- CoSi (Fm-3m): SCAN (remark: doubtful: it includes the strain energy of another functional's geometry) relative energy vs. the P213 polymorph 813.8 meV per atom
- iron monosilicide (P6$_{3}$/mmc), starting prototype: wurtzite: SevenNet-l3i5 (machine-learned potential) relative energy vs. the P213 polymorph 577.4 meV per atom